In3Ag5O4 in C2/m, at 12 GPa by optB88-vdW → average DOS within approximately ±0.4 eV of the Fermi level 0.318 states/eV per atom